First-principles data

wurtzite magnesium telluride (+1% biaxial strain parallel to (11-20)) was studied in DFT-PBEsol, where its strain perpendicular to the (11-20) plane equals -1.046 %.

Within DFT-PBEsol, ordered Ge0.5Si0.5C (space group R3m, rhombohedral) (+0.5% biaxial strain parallel to (11-20)) is found to have a strain perpendicular to the (11-20) plane of -0.160 %.

Within DFT-PBEsol, AuCu5I6 (space group P3m1) (-2% biaxial strain in the (11-20) plane) is found to have a strain perpendicular to the (11-20) plane of 2.415 %.

Zn2SSe (space group P3m1) (+1% biaxial strain in the (11-20) plane) was studied in DFT-r2SCAN, where its strain perpendicular to the (11-20) plane equals -0.770 %.

In2BSb3 (space group P-3m1, trigonal) (-1% biaxial strain parallel to (11-20)) was studied in DFT-r2SCAN, where its strain perpendicular to the (11-20) plane equals 0.648 %.

GaAl2AsSb2 (space group P3m1) (-2% biaxial strain in the (11-20) plane) was studied in DFT-PBE, where its strain perpendicular to the (11-20) plane equals 1.284 %.

ordered Al0.5Ga0.5N (space group P3m1, trigonal) (-3% biaxial strain parallel to (11-20)) was studied in DFT-r2SCAN, where its strain perpendicular to the (11-20) plane equals 2.166 %.

ordered Ga0.5Al0.5P (space group R3m, rhombohedral) (-2.25% biaxial strain parallel to (11-20)) was studied in DFT-PBEsol, where its strain perpendicular to the (11-20) plane equals 1.502 %.

Within DFT-PBE, alpha-gallium sesquioxide (-1.5% biaxial strain parallel to (11-20)) is found to have a strain perpendicular to the (11-20) plane of 1.179 %.

Within DFT-PBEsol, Ce2CdHgO6 (space group R32) (+1.2% biaxial strain in the (11-20) plane) is found to have a strain perpendicular to the (11-20) plane of -1.341 %.

Within DFT-PBEsol, intermetallic CoCuAl3 (space group P3m1, trigonal) (-1% biaxial strain parallel to (11-20)) is found to have a strain perpendicular to the (11-20) plane of 0.586 %.

Within DFT-PBEsol, PtNiAl3 (space group P3m1) (-0.5% biaxial strain in the (11-20) plane) is found to have a strain perpendicular to the (11-20) plane of 0.381 %.